{"compound": "gaseous Ti(GeH3)Cl3", "system": "name: trichloro(germyl)titanium", "method": "ωB97X-D3(BJ)", "zero-point energy [eV]": 0.758, "lowest harmonic wavenumber [cm-1]": 70, "highest harmonic wavenumber [cm-1]": 2190}
{"compound": "gaseous As(NH2)⁻", "system": "doublet, anion of: amidoarsenic", "method": "ωB97X-D3(BJ)", "zero-point energy [eV]": 0.667}